{"formula": "B2La2NiPtRh4", "sg": "I4/mmm, no. 139", "xc": "PBEsol+DMFT", "largest long-lived d-shell local moment in the paramagnetic state [μ_B]": 0.023, "max. d-shell μ_inst [μ_B]": 1.203, "quasiparticle mass enhancement": 1.095}
{"formula": "Cu2Mg3Pb", "sg": "P4/mmm, no. 123", "xc": "PET-OMAD-S (machine-learned potential)", "B0 [GPa]": 56}
{"formula": "Hg2Ga2S3Se", "sg": "Cm", "case": "on the lattice of In2Ga2S3Se", "xc": "rVV10", "remark": "without LO-TO splitting", "highest phonon wavenumber at q = 0 (without LO–TO splitting) [cm^-1]": 338}
{"formula": "SrPbSn2O6", "sg": "R3", "case": "+0.8% uniaxial strain along [0001]", "xc": "DFT-HSE06", "calculated direct gap Eg,dir [eV]": 3.924}
{"formula": "NbVW2", "sg": "P4/mmm", "xc": "SevenNet-l3i5 (machine-learned potential)", "remark": "without LO-TO splitting", "highest phonon wavenumber at q = 0 (without LO–TO splitting) [cm^-1]": 250}
{"formula": "NbV4Zr", "sg": "F-43m, no. 216", "xc": "DFT-PBEsol", "remark": "without LO-TO splitting", "highest phonon wavenumber at q = 0 (without LO–TO splitting) [cm^-1]": 310}
{"formula": "BaLi2AgZn", "sg": "I4mm", "xc": "DFT-r2SCAN", "ΔHf [eV per atom]": -0.1}
{"formula": "gamma-InSe", "sg": "R3m", "case": "+1.12% shear strain between [1-100] and [11-20]", "xc": "vdW-DF2", "E_strained − E_unstrained [meV per atom]": 0.235, "shear stress component [GPa]": 0.196}
{"formula": "CsGeS2Te", "sg": "P1, no. 1", "xc": "r2SCAN+D3(BJ)-ATM", "average high-frequency dielectric constant": 4.982, "long-wavelength index of refraction (isotropic average)": 2.232}
{"formula": "Pb4Se3SnTe2", "sg": "R3m, no. 160", "xc": "PET-OMAD-S (machine-learned potential)", "ΔHf [eV per atom]": -0.4}
{"formula": "CaWO4", "sg": "P2/c", "xc": "DD-PBE0+SOC", "calculated direct gap Eg,dir [eV]": 5.953}
{"formula": "Al2PtSrZn", "sg": "I4mm, no. 107", "xc": "PET-OMat-S (machine-learned potential)", "ΔHf [eV per atom]": -0.6}
{"formula": "InLaSc2", "sg": "P4/mmm, no. 123", "xc": "MACE-MPA-0 (machine-learned potential)", "ΔHf [eV per atom]": -0.2}
{"formula": "Au2BIn2", "sg": "Immm, no. 71", "xc": "PET-MAD-S 1.6 (machine-learned potential)", "ΔHf [eV per atom]": 0.3}
{"formula": "ordered Mg0.5Zn0.5CN2", "sg": "R-3m, no. 166", "case": "superlattice with 2/2 periodicity", "xc": "DFT-r2SCAN", "crystallographic density Dx [g/cm^3]": 3.289, "⟨dNN⟩ [angstrom]": 1.466, "a-axis length [angstrom]": 3.248, "unit cell dimension c [angstrom]": 56.30, "avg. distance from Mg to its 6 NNs [angstrom]": 2.189, "avg. distance from Zn to its 6 NNs [angstrom]": 2.178}
{"formula": "Al3P2Sb", "sg": "Imm2", "xc": "DFT-PBEsol", "calculated electronic band gap [eV]": 0.6}